DFT results

According to DFT (LDA), Ba3SrGa4Si4 (P-6m2) has a calculated band gap of 0.00 eV.